| formula | case | theory | remark | result |
|---|---|---|---|---|
| 4H-silicon carbide | carbon–silicon divacancy, 4H polytype, charge -2, on the Si site with 4 C at 1.88 to 1.89 Å and the C site with 4 Si at 1.88 to 1.90 Å, atom: Si with 4 C at 1.78 to 1.91 Å, 3.0 Å from the defect | r²SCAN ΔSCF | such values missed their lab check; the frozen core may make Si's shifts 10 to 20% too large | core-level Si 2p binding-energy shift (relative to the same site in the perfect crystal) -1.27 eV; core-level Si 2p binding-energy shift (relative to the mean over Si's sites in the perfect crystal) -1.25 eV; initial-state part of the Si 2p shift (relative to the same site in the perfect crystal) -1.24 eV; final-state (screening) part of the Si 2p shift (relative to the same site in the perfect crystal) -0.03 eV |
| reaction PhEt* → cyclo[C(CHCH3)CHCHCHCHCH]* + H* on Ru(10-11) | PhEt: ethylbenzene | optB88-vdW//rev-vdW-DF2 | the same calculation in rev-vdW-DF2 missed its lab check | activation barrier from the adsorbed reactant 0.17 eV; energy of the transition state relative to the gas-phase reactant -2.38 eV |